DFT-PBE gives a neutral O vacancy (next to 1 Hf and 2 Sn) in HfSnO4 (Cmmm) (under +1.6% of biaxial strain in the (100) plane ({110} on the underlying tetragonal axes), 24-atom cell) a computed widest gap near the Fermi level of 0.641 eV and a computed gap between filled and empty levels of 0.641 eV.
DFT-HSE06 predicts that Ge5Si (No. 186) has a computed widest gap near the Fermi level of 0.429 eV and a computed gap between filled and empty levels of 0.429 eV.